DFT results

compound; space group; theory; result
TaNi6In; P4/mmm; r2SCAN; mean density of states in a window of roughly ±0.2 eV centred on EF 0.191 states/eV per atom
Ga3Al2N3Sb2; R3m; HISS; average volume per atom 16.7 A^3/atom